Simulation summary

Formula; Case; Method; Remark; Result
reaction of the F⁻ anion with SiF3–OSi(OH)3 (model compound for SiO2) that cleaves the Si–O linkage in water; 4 further explicit waters, etchant at 1 mol/L, associative path; PBE0-D3(BJ)/SMD//B3LYP-D4; this method missed its lab check; "relative Gibbs energy of intermediate 4 (adduct, 25 °C, separated reactants taken as zero) -10.3 kJ/mol; Gibbs energy at 25 °C of the fifth transition state, in which the silicon–oxygen bond breaks, measured from the separate reactants -6.2 kJ/mol; free energy of the product complex with respect to the isolated reactants at 25 °C -37.5 kJ/mol"
intergranular diffusion of Ti in fcc Al along the (321)[-111] symmetric tilt CSL boundary (Σ7); -; r2SCAN; "this method missed its lab check; metastable, as the host can rebuild around the defect"; "activation energy for diffusion along [-111] (including any defect formation energy) 1.55 eV; activation energy for diffusion along [1-45] (including any defect formation energy) 1.55 eV; activation energy in the easiest direction minus the bulk value -0.77 eV; activation energy of the triple product sδD_gb minus that of bulk diffusion (easiest direction) -0.81 eV"
CH3CHCHNCH3* dissociating to CH3CCHNCH3* + H* on Al/Cu-terminated θ-CuAl2(101); -; harmonic transition-state theory on RPBE//rev-vdW-DF2; the surface itself rearranges; log₁₀(k_−1/s⁻¹), reverse step, per site with θ = 1 for each reacting adsorbate, T = 300 °C 5.4
H2O(a) → OH(a) + H(a) on the Ir(211) surface with a preadsorbed fluorine density of 14.6 atoms/nm²; 1.09 nm² cell; harmonic transition-state theory on r2SCAN+rVV10//rev-vdW-DF2; "the same calculation in rev-vdW-DF2 missed its lab check on clean surfaces' barriers; the layer has a lower arrangement that the search missed; the barrier may be too high, as the path starts above the reactants' lowest state; the layer rearranges into a higher form than its reference, and a lower one may exist"; "lg(k_fwd/s⁻¹) at 200 °C -8.6; lg(k_fwd/s⁻¹) at 300 °C -4.8; lg(k_fwd/s⁻¹) at 400 °C -2.1; log10 of the reactive uptake coefficient at 300 °C, excluding site blocking by the layer -7.0"